Al2Ru3Nb in #123; r²SCAN; density of states N(E) averaged over approximately E_F ± 0.4 eV: 0.415 states/eV per atom